Computed values

breaking of the gallium–oxygen bond by HF in water in the Ga(OH)2(H2O)–OSn(OH)3 cluster model of indium, gallium, zinc or tin oxide (for example IGZO or ITO), 3 further explicit waters, etchant at 1 mol/L, a path on which the metal first binds the new group | ωB97M-V/C-PCM//B3LYP-D4 (remark: this method missed its lab check; includes the metal's uptake of water; the metal may hold too few waters; forms with a further bridge, which can be much lower, were left out) | ΔG(separated reactants → reactant complex) at 25 °C -31.3 kJ mol⁻¹ | ΔG at 25 °C from the separated reactants to the first transition state (Ga–F bond formation with hydrogen transfer) -10.4 kJ mol⁻¹ | Gibbs free energy of the intermediate (bond intact, new non-water ligand on the metal) relative to the separated reactants at 25 °C -88.6 kJ mol⁻¹ | ΔG_TS2 relative to the free reactants (Ga-O breaking, T = 25 °C) -46.0 kJ mol⁻¹ | Gibbs free energy of the product complex relative to the separated reactants at 25 °C -46.8 kJ mol⁻¹
gas-phase reaction Rh(allyl)(CO)2 → Rh(CO)2 + allyl | a collision-limit estimate on r²SCAN-D4//PBE0-D3(BJ) (remark: not checked against measurements) | log10 of an upper bound on the high-pressure rate constant in s⁻¹ at 200 °C -14.0 | log10 of an upper bound on the high-pressure rate constant in s⁻¹ at 300 °C -8.1 | log10 of an upper bound on the high-pressure rate constant in s⁻¹ at 400 °C -3.9
a-InGaO (In:Ga = 3:1), O atom (neighbours Ga at 1.89 Å (which has 3 O), In at 2.22 Å (5 O), In at 2.27 Å (6 O), In at 2.36 Å (5 O); 2.65 Å from the defect) at an O vacancy (charge +1; the missing O was bonded to 3 In and 1 Ga; nearest metals Ga at 1.8 Å, In at 2.3 Å, In at 2.4 Å, In at 3.2 Å and In at 3.7 Å) | HSE06 on r²SCAN geometries (remark: not checked against measurements; a learned potential made the glass; it may ionize in a larger cell; this form is never the stable one in HSE06) | isotropic component of the ¹⁷O hyperfine tensor -91.0 MHz | principal ¹⁷O hyperfine coupling constant of smallest magnitude -80.0 MHz | ¹⁷O hyperfine coupling A_yy (intermediate-magnitude principal value) -80.0 MHz | ¹⁷O hyperfine principal value (largest in magnitude) -115 MHz
an isolated pair of neutral Ni and Xe atoms, lowest electronic state found, spin-unrestricted | scalar-relativistic ωB97M-V (remark: unlike r2SCAN's) | number of excess majority-spin electrons at a distance of 0.4 Å 2 | number of excess majority-spin electrons at a distance of 0.6 Å 0.00
a-SiO2 with 4.1 OH/nm², reaction O-SiHMe(OEt)* + H2O → O-SiHMe(OH)* + EtOH (co-reactant's ligand exchange; following O-H* + SiHMe(OEt)2 → O-SiHMe(OEt)* + EtOH; the grafted Si is bonded to one O of the surface), 1.45 nm² cell | transition-state theory on r²SCAN+rVV10 (remark: this method missed its lab check on barriers; one patch of a glass that a learned potential made) | log10 of the gas-surface reaction rate in s⁻¹ per free site at a reactant gas pressure of 1 Torr and 100 °C -4.4 | log10 of the gas-surface reaction rate in s⁻¹ per free site at a reactant gas pressure of 1 Torr and 200 °C -3.2 | log10 of the gas-surface reaction rate in s⁻¹ per free site at a reactant gas pressure of 1 Torr and 300 °C -2.5 | log10 of the gas-surface reaction rate in s⁻¹ per free site at a reactant gas pressure of 1 Torr and 400 °C -1.9 | lg(k/s⁻¹), adsorbed state → TS, at 100 °C -0.1 | lg(k/s⁻¹), adsorbed state → TS, at 200 °C 2.3
rutile cell of 8 TiO2 formula units with substitution of 1 Nd for Ti and 1 F for O, lowest arrangement found, stress-free, space group P1 | GGA-PBEsol (remark: not checked against measurements; the rutile cell is partly reconstructed) | minimum Γ-point optical phonon wavenumber (24-atom cell, without LO/TO splitting) 93 cm^-1 | frequency of the highest zone-center optical mode (24 atoms per cell, no LO/TO splitting) 819 cm^-1
gas-phase DEA reaction MoSCl4 + e⁻ → MoSCl3⁻ + Cl | B2GP-PLYP-D3(BJ)//ωB97X-D3(BJ) (remark: not checked against measurements) | E_th (thermochemical, 0 K) -0.44 eV
the gas-phase ion-pair formation e⁻ + BBr3(NCMe) → BBr2(NCMe)⁺ + Br⁻ + e⁻, NCMe: acetonitrile | r²SCAN-D4//ωB97X-D3(BJ) (remark: not checked against measurements) | E_th (thermochemical, 0 K) 5.92 eV
a-SiO2/a-InGaZnO4 interface with a nearby oxygen vacancy, 1.2 Å into the amorphous InGaZnO4 from interface 2 | HISS (remark: one site in one model; a metastable level in HSE06; the glass itself may hold the carrier; includes a wider rearrangement of the stack; a lower structure may be missing; the same calculation in HSE06 missed its lab check) | (+2/+1) charge transition level above the a-InGaZnO4 VBM 3.08 eV
N–Cl pair (neutral atoms, isolated), lowest electronic state found, positive if the Cl end is positive | scalar-relativistic r²SCAN | dipole moment with the atoms 1.4 Å apart 1.72 D
low-density a-InGaZnO4 model with ρ = 5.53 g·cm⁻³, O atom (bonded to 2 In, 1 Ga and 1 Zn; 2.98 Å from the defect) at an O vacancy holding two H (charge 0; as two H on metals; the missing O was bonded to 2 In and 2 Zn; nearest metals In at 2.0 Å, Zn at 2.2 Å, In at 2.3 Å, Zn at 2.5 Å and Zn at 3.5 Å) | r²SCAN (remark: such values missed their lab check; a learned potential made the glass) | ¹⁷O QCC (C_Q) -2.47 MHz | quadrupolar asymmetry 0.54
hydrogen-passivated silicon (110) surface outside the reaction site, reaction SiCl2(g) → SiCl2* (addition to dangling bonds; the Si atom bridges the two sites) at two bonded surface atoms (bare Ge and bare Ge), 1.25 nm² cell | HSE06-D3(BJ)//r²SCAN+rVV10 with a ωB97M-V cluster correction (remark: not checked against measurements) | reaction energy with the separated reactants as the zero of energy, to the product -1.65 eV
gaseous RhMeF2, name: difluoro(methyl)rhodium | PBE0-D3(BJ)//ωB97X-D3(BJ) (remark: the singlet is spin-contaminated, so the true gap is probably about twice this) | singlet energy relative to the triplet (without ZPE) 0.35 eV
Ca–As pair (neutral atoms, isolated), lowest electronic state found, relative to the separate atoms | scalar-relativistic MP2 (remark: not checked against measurements) | two-body interaction energy at 0.5 Å separation 1212.8 eV | two-body interaction energy at 0.6 Å separation 668.1 eV | two-body interaction energy at 0.7 Å separation 404.6 eV | two-body interaction energy at 0.8 Å separation 261.6 eV | two-body interaction energy at 0.9 Å separation 172.8 eV | two-body interaction energy at 1 Å separation 114.4 eV
cubic In2O3, point defect Cu_{In}, on the In site with 6 O neighbours at a mean 2.18 Å, net spin 3 μB at charge +1 and 2 μB at charge 0 | HSE (remark: the spin is unsure; the host also self-traps holes; from an extrapolated curve; such barriers missed their lab check, and real ones can be far lower) | E_b,p (classical, CC diagram, q = 0 before capture) 0.07 eV | hole capture barrier from Marcus theory (initial charge state 0) 0.09 eV
In-Ga-Zn oxide (amorphous, 5:1:3 metal atomic ratio), O vacancy (charge +1; the missing O was bonded to 3 In and 1 Zn; nearest metals Zn at 1.8 Å, In at 2.1 Å, In at 2.2 Å, In at 2.8 Å and Zn at 3.0 Å) | HSE06 on r²SCAN geometries (remark: not checked against measurements; a learned potential made the glass; it may ionize in a larger cell; this form is never the stable one in HSE06) | rms width of the whole ESR spectrum from In, Ga and H hyperfine coupling 181.2 mT | standard deviation σ of the entire In, Ga and H hyperfine pattern in ESR after removing the nucleus with the largest contribution 41.6 mT | spin participation ratio (as a fraction of a cell of about 170 atoms) 0.081
gas-phase dissociative ionization e⁻ + MoCp2F2 → MoCpF2⁺ + Cp + 2 e⁻ | PBE0-D3(BJ)//ωB97X-D3(BJ) (remark: not checked against measurements; a ground state's spin is unsure) | E_th (thermochemical, 0 K) 9.44 eV
freestanding ZrO2 membrane with (101) faces and 8 cation layers, derived from the polar oIII polymorph (Pca2_1), polar axis c, with 1 × (O replaced by N on the positive face and O replaced by F on the negative face) per 37 Å² cell | r²SCAN+rVV10 (remark: not checked against measurements) | interlayer spacing between cation layers 7 and 8 (numbered from the positively polarized surface) 1.654 Å
bare TiSi2 (C54) (001), reaction HfCl4 → HfCl3* + Cl* at a full inhibitor layer of 3-hexyne (bound by hexyne → C6H9* + H*; 2.6 per nm²), less one molecule per cell,, 1.57 nm² cell | optB88-vdW//r²SCAN+rVV10 (remark: not checked against measurements; from a constrained structure, not a true saddle; the slab has a lower form) | apparent barrier (transition state vs. separated reactants) -2.27 eV | activation energy E_a referenced to the adsorbed state 0.86 eV | ΔE_TS, inhibited minus uninhibited surface, each at its best site 0.94 eV
dissociative electron ionisation of an isolated WOI molecule giving neutral WO, I⁺ and 2 outgoing electrons | r²SCAN-D4//ωB97X-D3(BJ) (remark: not checked against measurements; includes a large, rough spin-orbit shift; a ground state's spin is unsure) | E_th (thermochemical, 0 K) 13.95 eV
baddeleyite-type HfO2, Sn_{Hf}-V_{O}, charge -1, spin 1/2, on the O site with 3 Hf at a mean 2.08 Å, about C1 symmetry, nucleus: Sn with 3 O at 2.12 to 2.44 Å, part of the defect and with the most spin | HSE | site spin magnetisation (Voronoi-cell integration) 0.381 electrons | integrated s spin density inside the atomic PAW sphere 0.206 electrons | l = 1 component of the spin population in the atom's PAW sphere 0.165 electrons | atomic d spin population ρ_d (PAW sphere) 0.004 electrons | f-orbital spin population in the atom's PAW sphere 0.002 electrons
transition state of the gas-phase oxidative addition Ir(MeCp) + CH3OH → IrH(CH3O)(MeCp), triplet path | ωB97X-D3(BJ) | distance between the O and H atoms of the bond being broken 1.32 Å | Mayer bond order for the O-H bond being cleaved 0.38 | Ir-O distance (forming bond) 2.05 Å | forming-bond Ir-O Mayer BO 0.54 | Ir-H distance (forming bond) 1.69 Å | forming-bond Ir-H Mayer BO 0.60
otherwise H-covered Si(110), band of the Si-C stretch of CH3 bonded to Si (mixed with the wag of SiH2 bonded to C and Si; one mode per cell) at the reacting site before the step SiH2CH3* → SiH* + CH4(g) (at two bonded surface atoms (Si-SiH2CH3 and Si-H)), 1.3 nm² cell | r²SCAN+rVV10 | vibrational frequency in the harmonic approximation 701 cm^-1 | ν̃_harm with H replaced by ²H 630 cm^-1
gaseous SeF4⁻, doublet, anion of: selenium tetrafluoride | ωB97X-D3(BJ) | Se(center)–F(ligand) distance 1.875 Å | minimum bond angle θ(F–Se–F) 89 deg | largest angle subtended at Se by two F atoms 163 deg